compound; case; theory; remark; In 1s BE shift (initial state only) vs. mean In BE of the defect-free film [eV]; initial-state ΔBE(In 1s) vs. the same atom without the defect [eV]
amorphous In-Zn oxide (In:Zn = 2:1); "In atom (bonded to 6 O; 2.81 Å from the defect) at an O vacancy holding two H (charge +2; as one H on metal and a hydroxyl; the missing O was bonded to 1 In and 2 Zn; nearest metals Zn at 1.7 Å, In at 2.1 Å, Zn at 2.5 Å, In at 3.4 Å and In at 3.5 Å)"; r2SCAN; "not checked against measurements; a learned potential made the glass; without the cell's charged background, about 0.2 eV higher per unit of positive charge; with the core hole its sign may differ"; -0.15; 0.25